Calculated properties

Crystal, Symmetry, Functional, ΔEf [eV atom⁻¹]
Cu₆Zn₃Sn₃Se₄S₈, "Cm, monoclinic", r²SCAN, -0.5